Crystal  Symmetry  Case  Method  Result
LaIn₂Al₂  I4/mmm  -  vdW-DF3-opt2  volume 24.2 Å³ per atom
ZrAl3-type Pd3In  I4/mmm  -1% biaxial strain in the (100) plane  hybrid DFT (HSE06)  density of states within about 0.2 eV of the Fermi level 0.128 states/eV per atom; energy relative to the unstrained cell 2.014 meV/atom; mean in-plane stress, positive in tension -2.045 GPa